Computed values

Q: What does RPBE give for an Au adatom on Re(0001) (remark: the same calculation in r2SCAN+rVV10 missed its lab check on barriers)?
A: The hopping diffusion barrier in the easiest direction is 0.180 eV.

Q: What does r2SCAN give for a pair made of a Zr substitutional on Ga and a vacant Ga site in monoclinic Ga2O3 (4-fold O-coordinated Ga site (mean distance 1.84 Å) and 4-fold O-coordinated Ga site (mean distance 1.84 Å), total magnetic moment 1 μB for q = -1 and 0 μB for q = -2, metastable configuration for q = -1) (remark: it has rearranged away from the named sites; one charge is never the lowest (negative U); the host also self-traps holes; such energies were too low in their lab check)?
A: The vertical photoionization energy (hole release from charge -1) is 1.82 eV.